Simulation summary

* Pt₂PdMgO₆ (space group Cmmm, no. 65), Pd vacancy (V_Pd): r²SCAN with HSE06 band edges N_unpaired (q = 0) 0.00, N_unpaired (q = -1) 1, N_unpaired (q = -2) 0.00
* sodium metathioborate (space group R3̄c, no. 167), B-site Si (Si_B): r²SCAN with HSE06 band edges N_unpaired (q = +1) 0.00, N_unpaired (q = 0) 1, N_unpaired (q = -1) 0.00
* tristrontium tungstate (space group P2₁/c, no. 14), W antisite on the Sr site (W_Sr), crystallographic site 2a located at 0, 0, 0: r²SCAN with HSE06 band edges (remark: further charges may be stable) N_unpaired (q = +5) 1, N_unpaired (q = +4) 0.00, N_unpaired (q = +3) 1
* RTP (RTP), O-site C (C_O), crystallographic site 4a located at 0.11, 0.81, 0.53: r²SCAN with HSE06 band edges N_unpaired (q = +4) 0.00, N_unpaired (q = +1) 1, N_unpaired (q = 0) 0.00
* Mg2CdO3 (space group P-3m1), Li on Mg's site: r²SCAN with HSE06 band edges (remark: further charges may be stable) N_unpaired (q = 0) 1, N_unpaired (q = -1) 0.00
* B4 zinc monoxide, Zn-site Au (Au_Zn): r²SCAN with HSE06 band edges N_unpaired (q = +1) 0.00, N_unpaired (q = 0) 1, N_unpaired (q = -1) 0.00
* dipotassium tetrathionate (space group Cc, no. 9), O-site Cl (Cl_O), crystallographic site 4a located at 0.12, 0.06, 0.44: r²SCAN with HSE06 band edges N_unpaired (q = +1) 0.00, N_unpaired (q = 0) 1, N_unpaired (q = -1) 0.00
* ordered K₁.₂₅Na₀.₇₅MoO₄ (space group P1, no. 1), O vacancy (V_O), crystallographic site 1a located at 0.76, 0.05, 0.67: r²SCAN with HSE06 band edges (remark: further charges may be stable) N_unpaired (q = +2) 0.00, N_unpaired (q = 0) 0.00, N_unpaired (q = -1) 1